Calculated properties

Calculations on Al₂In₂BAs₄P (Cm) with hybrid DFT (HSE06) yield a cell volume per atom of 22 Å³/atom.
With DFT (PBEsol), we obtain for the Zn₂NI (100) surface (Pnma) (9.5 Å film) a conduction band minimum below the vacuum level of 4.3 eV.
Calculations on the (110) face of HgSnBi₂ intermetallic (Fm3̄m) (5.4 Å film) with DFT (r2SCAN) (remark: doubtful) yield a work function φ of 4.1 eV.
With r2SCAN+D3(BJ), we obtain for the iron tantalum niobium sulfide FeTaNbS₆ (P1) a cell volume per atom of 18 Å³/atom.
Calculations on Pb(Ag) in La₄Pt₃Ag intermetallic (Pmm2) (1 in 4) with PET-OMat-S (machine-learned potential) yield a ΔE_sub of -0.2 eV.
Calculations on a two-dimensional crystal of H₃OBr (R3m) (2 layers) with DFT-LDA (remark: doubtful) yield an IP of 7.8 eV.
Calculations on Ge(Al) (next to 4 P) in Al₆P₅As (C222) (4.17% Ge) with HSEsol yield a calculated largest energy gap near the Fermi level of 1.947 eV and a calculated HOMO-LUMO gap of 0.000 eV.
Calculations on the (001) face of lanthanum chromium oxide La₂CrO₆ (C2/c) (8.0 Å film) with DFT (r2SCAN) yield a surface energy σ of 0.7 J/m^2.